Calculated properties

1. stishovite (SiO2) (P4_2/mnm, no. 136): AM05 total energy with respect to the P1 structure -26.06 meV per atom
2. rhombohedral KIO3, initial symmetry R3m: PBE+D3 total energy with respect to the P1 structure 4.66 meV per atom